First-principles data

Compound & Case & Method & Remark & Result \\
\hline
am-SiO$_2$ with 4.1 F per nm² of surface & etch step (*O)2SiF2 + Cl(g) → (*O)SiClF2 + *O• (Cl• breaking the Si-O back bond, from the Si side; once the site has reacted with 1 HF), 1.45 nm² cell, Si site starting with 1.56 and 1.57 Å bonds to F and 1.60 and 1.60 Å bonds to O & r2SCAN+rVV10 & one patch of a glass that a learned potential made; one site of one small amorphous model; the surface is metastable, as it has a lower form & zero-point energy correction to the activation barrier, relative to the adsorbed state -0.03 eV \\
otherwise adsorbate-free Si(001)-(2×1) & reaction H* + H* → H2(g) (recombinative desorption) at facing atoms of two dimer rows (Si-H and Si-H), lateral cell area of 2.36 nm² & r2SCAN+rVV10 & a bare dimer is flat rather than buckled in some state; its electronic state is in doubt & zero-point correction to the activation barrier -0.15 eV \\
non-crystalline InGaZnO$_4$ with 6.9 surface OH per nm² & reaction O-Zr(NEtMe)3* + H2O → O-Zr(NEtMe)2(OH)* + HNEtMe (co-reactant's ligand exchange; following O-H* + Zr(NEtMe)4 → O-Zr(NEtMe)3* + HNEtMe; the grafted Zr is bonded to one O and one OH of the surface), lateral cell area of 1.16 nm² & r2SCAN+rVV10 & one patch of a glass that a learned potential made & ΔZPE‡ (transition state minus adsorbed state) -0.07 eV; ΔE$_{ZPE}$ of the TS with respect to the separated reactants 0.04 eV; ZPE correction to the adsorption energy of the unreacted adsorbed state 0.11 eV; zero-point vibrational energy (ZPVE) correction to the reaction energy between separated reactants and separated products 0.15 eV \\
otherwise H-covered Si(001)-2×1, with its top two layers of Ge & reaction B2H6(g) → BH3* + BH3(g) (dissociative adsorption) at the two atoms of one dimer (bare Ge and bare Ge), lateral cell area of 2.36 nm² & r2SCAN+rVV10 & the saddle covers only part of the step & ΔZPE‡ (transition state minus adsorbed state) -0.08 eV; ΔE$_{ZPE}$ of the TS with respect to the separated reactants -0.06 eV \\
clean (11$\bar{2}$0) face of GaN & reaction Mg(C5H5)2(g) → MgC5H5* + C5H5* (dissociative adsorption; MgC5H5 goes to the Ga atom and C5H5 to the N atom) at two bonded surface atoms (bare Ga and bare N), lateral cell area of 1.14 nm² & r2SCAN+rVV10 & crowded by its periodic images; the saddle covers only a later part of the step; the saddle covers only part of the step & ZPE(TS) − ZPE(initial state of the path) 0.00 eV; ΔE$_{ZPE}$ of the TS with respect to the separated reactants -0.01 eV \\
β-Si3N4(0001) with 6.0 NH2 and 6.0 NH per nm² & reaction N-H* + SiMe3(NMe2) → N-SiMe3* + HNMe2 (first ligand exchange), 1.50 nm² cell & r2SCAN+rVV10 & - & ΔZPE‡ (transition state minus adsorbed state) -0.03 eV; ΔE$_{ZPE}$ of the TS with respect to the separated reactants -0.03 eV; ZPE correction to the adsorption energy of the unreacted adsorbed state 0.00 eV; zero-point vibrational energy (ZPVE) correction to the reaction energy between separated reactants and separated products 0.04 eV \\
otherwise H-covered 4H-SiC(000-1) & reaction BH2* → BH* + H* (decomposition of an adsorbed fragment; the group's H moves to a surface C atom that is two bonds from its site) at two neighbouring top atoms (C-BH2 and bare C), 0.98 nm² cell & r2SCAN+rVV10 & - & zero-point correction to the activation barrier -0.12 eV; zero-point energy correction to the reaction energy 0.00 eV \\
otherwise H-covered Ge(001)-2×1 & reaction SiH3CH3(g) → SiH3* + CH3* (dissociative adsorption) at the two atoms of one dimer (bare Ge and bare Ge), 2.56 nm² cell & r2SCAN+rVV10 & - & ΔZPE‡ (transition state minus adsorbed state) -0.02 eV; ΔE$_{ZPE}$ of the TS with respect to the separated reactants -0.01 eV; ZPE correction to the adsorption energy of the unreacted adsorbed state 0.02 eV; ΔE$_{ZPE}$ of the product state, referenced to the separated reactants 0.02 eV \\
AlN(0001), with three F for every four top Al atoms & etch step *AlF + *N + HF(g) + H2O(g) → *AlF-F + *N-H + H2O(g) (HF splitting its H-F bond over AlF and N, with H2O as the proton's relay), at a site with one N that starts bonded to Al at 1.91, Al at 1.93, Al at 1.94 and Al at 1.95 Å, 1.00 nm² cell & r2SCAN+rVV10 & other bonds change too; the polar slab has an unscreened field; the saddle covers only a later part of the step & ΔZPE‡ (relative to the adsorbed state) -0.07 eV; ΔE$_{ZPE}$ of the transition state vs. separated reactants 0.14 eV \\